DFT results

HfGe2BiO8(100) surface (space group No. 119), thickness t = 10.2 Å by DFT (PBEsol) => surface formation energy 0.69 J/m2
HfSi2 (space group P6222), (0001) surface, 11.3 Å film by DFT (LDA) (remark: doubtful: it includes the strain energy of another functional's geometry) => surface formation energy 2.12 J/m2
Ti6Al2C(111) surface (space group No. 225), thickness t = 9.4 Å by DFT (LDA) (remark: doubtful: it includes the strain energy of another functional's geometry) => surface formation energy 2.19 J/m2
GaAlS3(010) surface (space group No. 62), thickness t = 5.3 Å by DFT (PBEsol) => surface formation energy 0.58 J/m2
ZnTe (space group P42/mnm), (100) surface, 11.1 Å film by DFT (PBEsol) => surface formation energy 0.20 J/m2; vs measured: ZnTe (F-43m): surface energy = 0.56 J/m² ((110) face, fracture energy, fracture experiments)
Zr3Mn3Ge2Si(10-10) surface (space group No. 189), thickness t = 11.3 Å by HSEsol (remark: doubtful: it includes the strain energy of another functional's geometry) => surface formation energy 2.44 J/m2
RuPt2Ni2Al5(110) surface (space group No. 99), thickness t = 8.5 Å by r2SCAN+rVV10 => surface formation energy 1.83 J/m2
ZnCN2 (zinc cyanamide) (space group No. 122), (110) surface, thickness t = 6.2 Å by DFT (PBEsol) => surface formation energy 0.34 J/m2
NiCu2Al2(010) surface (space group No. 8), thickness t = 3.5 Å by vdW-DF3-opt2 (remark: doubtful: it includes the strain energy of another functional's geometry) => surface formation energy 1.80 J/m2
CrCo5 (space group Amm2), (010) surface, 7.4 Å film by MACE-MPA-0 (machine-learned potential) => surface formation energy 2.67 J/m2
Ti2Co2Cu(100) surface (space group No. 127), thickness t = 10.0 Å by hybrid DFT (HSE06) (remark: doubtful: it includes the strain energy of another functional's geometry) => surface formation energy 2.35 J/m2
Sr2PdCuAs2 (space group P-6m2), (11-20) surface, 8.4 Å film by r2SCAN+rVV10 => surface formation energy 1.17 J/m2
BaIrAs2(001) surface (space group No. 63), thickness t = 4.5 Å by HSEsol (remark: doubtful: it includes the strain energy of another functional's geometry) => surface formation energy 0.70 J/m2
aragonite CaCO3 (space group Pnma), (001) surface, 15.9 Å film by DFT (PBEsol) => surface formation energy 0.64 J/m2; vs measured: CaCO3 (R-3c): surface energy = 0.23 J/m² (single crystal, solid-vapour)
FrNa2Bi(010) surface (space group No. 59), thickness t = 7.6 Å by PET-MAD-S 1.6 (machine-learned potential) => surface formation energy 0.24 J/m2
HgAs2(10-11) surface (space group No. 164), thickness t = 11.1 Å by DFT (LDA) (remark: doubtful: it includes the strain energy of another functional's geometry) => surface formation energy 0.70 J/m2
Y2ScTe2 (space group P4/mbm), (100) surface, 12.0 Å film by BEEF-vdW (remark: doubtful: it includes the strain energy of another functional's geometry) => surface formation energy 0.84 J/m2
Ta2Ru5As(100) surface (space group No. 55), thickness t = 13.5 Å by DFT (PBEsol) => surface formation energy 2.90 J/m2
Co3Si(101) surface (space group No. 140), thickness t = 8.0 Å by HSEsol (remark: doubtful: it includes the strain energy of another functional's geometry) => surface formation energy 1.51 J/m2
AuBi(001) surface (space group No. 70), thickness t = 11.6 Å by DFT (r2SCAN) => surface formation energy 0.36 J/m2
Rb2Te5 (space group C2/m), (001) surface, 15.3 Å film by PET-MAD-S 1.6 (machine-learned potential) => surface formation energy 0.18 J/m2
BaSr3Pd(100) surface (space group No. 107), thickness t = 9.1 Å by DFT (PBEsol) => surface formation energy 0.41 J/m2
HfTiMnRh(110) surface (space group No. 99), thickness t = 4.4 Å by DFT (r2SCAN) (remark: doubtful) => surface formation energy 1.93 J/m2
Cu2AlBSe4(100) surface (space group No. 82), thickness t = 10.8 Å by DFT (PBEsol) => surface formation energy 0.88 J/m2